First-principles data

formula & case & method & remark & overall activation energy (no ZPE) [eV] \\
\hline
S diffusion toward the bulk at the Pd(111) surface & 1.7 S atoms/nm², from the lowest-energy site within 2.15 Å below the surface to the lowest-energy site at a depth of 2.15–4.3 Å & BEEF-vdW on rescaled rev-vdW-DF2 geometries & not checked against measurements; a host atom moved far off its site; the saddle leads to a state with a displaced host atom & 1.38 \\
near-surface outward diffusion of atomic N in the Al-terminated NiAl(100) slab & 1.5 at./nm² of N, subsurface-to-surface migration between the most stable sites, starting depth up to 2.15 Å & RPBE on rescaled rev-vdW-DF2 geometries & not checked against measurements & 0.25 \\